At the DFT-r2SCAN level, Ba3PdCu [P21/m] shows a plasma frequency of 2.01 eV, a rms Fermi velocity of 3.05 ×10⁵ m/s, a resistivity times mean free path of 39.1 ×10⁻¹⁶ Ω m², a lowest plasma frequency of 1.75 eV, a highest plasma frequency of 2.16 eV and a resistivity times mean free path along best axis of 32.9 ×10⁻¹⁶ Ω m².

According to DFT-r2SCAN, Zr3V4Fe2 [No. 2] has a plasma frequency of 2.66 eV, a rms Fermi velocity of 2.36 ×10⁵ m/s, a resistivity times mean free path of 19.2 ×10⁻¹⁶ Ω m², a lowest plasma frequency of 2.38 eV, a highest plasma frequency of 2.85 eV and a resistivity times mean free path along best axis of 16.8 ×10⁻¹⁶ Ω m².

According to DFT-r2SCAN, Ca3Au4Sn4 [Immm] has a plasma frequency of 3.83 eV, a rms Fermi velocity of 5.95 ×10⁵ m/s, a resistivity times mean free path of 21.2 ×10⁻¹⁶ Ω m², a lowest plasma frequency of 3.55 eV, a highest plasma frequency of 4.29 eV and a resistivity times mean free path along best axis of 17.5 ×10⁻¹⁶ Ω m².

According to DFT-r2SCAN, NaCuZrTeSe2 [Cmcm] has a plasma frequency of 0.41 eV, a rms Fermi velocity of 2.08 ×10⁵ m/s, a resistivity times mean free path of 714 ×10⁻¹⁶ Ω m², a lowest plasma frequency of 0.09 eV, a highest plasma frequency of 0.63 eV and a resistivity times mean free path along best axis of 311 ×10⁻¹⁶ Ω m².

According to DFT-r2SCAN, Mg6In5Bi [No. 65] has a plasma frequency of 7.72 eV, a rms Fermi velocity of 11.9 ×10⁵ m/s, a resistivity times mean free path of 10.2 ×10⁻¹⁶ Ω m², a lowest plasma frequency of 7.03 eV, a highest plasma frequency of 8.04 eV and a resistivity times mean free path along best axis of 9.42 ×10⁻¹⁶ Ω m².

At the r2SCAN+U level, Y2CrRuO7 [No. 74] shows a plasma frequency of 0.98 eV, a rms Fermi velocity of 1.60 ×10⁵ m/s, a resistivity times mean free path of 85.1 ×10⁻¹⁶ Ω m², a lowest plasma frequency of 0.94 eV, a highest plasma frequency of 1.02 eV and a resistivity times mean free path along best axis of 78.2 ×10⁻¹⁶ Ω m².

At the DFT-r2SCAN level, Zr5Pt [P4/mmm] shows a plasma frequency of 4.46 eV, a rms Fermi velocity of 3.87 ×10⁵ m/s, a resistivity times mean free path of 10.3 ×10⁻¹⁶ Ω m², a lowest plasma frequency of 3.26 eV, a highest plasma frequency of 4.95 eV and a resistivity times mean free path along best axis of 8.41 ×10⁻¹⁶ Ω m².

At the DFT-r2SCAN level, La6Pd2Ga [No. 71] shows a plasma frequency of 2.05 eV, a rms Fermi velocity of 2.29 ×10⁵ m/s, a resistivity times mean free path of 28.8 ×10⁻¹⁶ Ω m², a lowest plasma frequency of 1.98 eV, a highest plasma frequency of 2.10 eV and a resistivity times mean free path along best axis of 27.6 ×10⁻¹⁶ Ω m².